First-principles data

We ran PBEsol on trigonal RuCo in P$\bar{3}$m1, No. 164 and found that its net magnetic moment μ is 0.72 μB per atom.
We ran PBE+D2 on the (0001) surface of trigonal FeCo$_2$ in P$\bar{3}$m1, No. 164 (12.1 Å thick layer) and found that its net magnetic moment μ is 1.95 μB per atom.
We ran r²SCAN on the (110) surface of tetragonal MnAu$_4$ in I4/m, No. 87 (9.1 Å thick layer) and found that its net magnetic moment μ is 0.90 μB per atom.
We ran PBEsol on the (100) surface of orthorhombic MnCoB$_2$ in Pmn2$_1$, No. 31 (6.0 Å thick layer) and found that its net magnetic moment μ is 0.52 μB per atom.
When perovskite CaRuO$_3$ is calculated with HSE06+D3(BJ), the net magnetic moment μ is 0.40 μB per atom.
We ran optB88-vdW on trigonal Sr$_3$Ti$_2$RuO$_9$ in P$\bar{3}$m1, No. 164 and found that its net magnetic moment μ is 0.13 μB per atom.
When tetragonal TaVTe$_8$ in P422, No. 89 is calculated with TPSS, the net magnetic moment μ is 0.07 μB per atom.
When a 2D sheet of alpha-TiCl$_3$ in R$\bar{3}$, No. 148 (2-layer-thick film) is calculated with r2SCAN+rVV10, the net magnetic moment μ is 0.25 μB per atom.
When the (100) surface of orthorhombic Cu$_2$CoO$_3$ in Pmmn, No. 59 (5.7 Å thick layer) is calculated with PBE (remark: not the ground state), the net magnetic moment μ is 0.41 μB per atom.
We ran PBEsol on the (100) surface of tetragonal MnFeNi$_2$ in I$\bar{4}$m2, No. 119 (7.0 Å thick layer) (remark: not the ground state) and found that its net magnetic moment μ is 1.92 μB per atom.
We ran r²SCAN on the (110) surface of orthorhombic Fe$_2$CoNiB$_2$ in Fmm2, No. 42 (5.3 Å thick layer) and found that its net magnetic moment μ is 1.05 μB per atom.
When orthorhombic CoIr$_3$ in Imm2, No. 44 is calculated with PBE, the net magnetic moment μ is 0.68 μB per atom.
We ran PBE on the (11$\bar{2}$0) surface of rhombohedral MgNiO$_2$ in R$\bar{3}$m, No. 166 (4.5 Å thick layer) and found that its net magnetic moment μ is 0.33 μB per atom.
We ran PBE on trigonal Ir$_3$Ni$_2$PtCu$_3$ in P31m, No. 157 and found that its net magnetic moment μ is 0.24 μB per atom.
We ran PW91 on tetragonal Co$_2$ZnSn in P4/mmm, No. 123 and found that its net magnetic moment μ is 0.11 μB per atom.
When the (010) surface of monoclinic W$_2$MoCrN$_4$ in Cm, No. 8 (4.2 Å thick layer) is calculated with PBE, the net magnetic moment μ is 0.11 μB per atom.